crystal, symmetry, theory, hole conductivity effective mass (directional harmonic mean) [mₑ], highest phonon frequency at q = 0 for the cell used in the calculation [cm⁻¹]
ScAlB2N4, No. 156, GGA-PBEsol, 0.779, 1148